1. Ni2PTe2 (space group P63/mmc): rVV10 density of states within about 0.4 eV of the Fermi level 0.635 states/eV per atom
2. trigonal NbS (space group P3m1): HSE12s density of states within about 0.4 eV of the Fermi level 0.502 states/eV per atom
3. tetragonal Ir$_8$W (space group I4/mmm), Cu$_{\mathrm{Ir}}$ (next to 11 Ir and 1 W), on 1 of 24 sublattice sites: hybrid DFT (HSE06) density of states within about 0.4 eV of the Fermi level 0.575 states/eV per atom
4. monoclinic Zn$_3$AuCa$_2$ (space group Cm): DFT (r2SCAN) density of states within about 0.4 eV of the Fermi level 0.516 states/eV per atom